Computed values

With GGA-PBE, we obtain for Li2PbSi (P63/mmc) a volume of 22.5 Å^3/atom.

Calculations on O2Ti (P6422) (-3% biaxial strain parallel to (0001)) with GGA-PBEsol yield an a-axis length of 5.537 Å, a unit cell dimension c of 6.513 Å, a density of 2.300 g cm⁻³, a mean NN distance of 1.801 Å, a min. O–1NN distance of 1.801 Å and a maximum first-shell bond length around oxygen of 1.801 Å. In experiments on unstrained O2Ti (orthorhombic), the density is 4170 kg/m³ (293 K).